Calculated properties

InGaZnO4 in a low-density amorphous state at 4.75 g/cm³, O atom (bonded to 1 Ga and 2 Zn; 2.81 Å from the defect) at an O vacancy (charge 0; the missing O was bonded to 2 Ga and 1 Zn; nearest metals Ga at 2.1 Å, Ga at 2.4 Å, Zn at 2.6 Å, In at 3.6 Å and In at 3.6 Å) by LAK on r2SCAN geometries (remark: such values missed their lab check; a learned potential made the glass) => C_Q (e²qQ/h) of ¹⁷O -4.06 MHz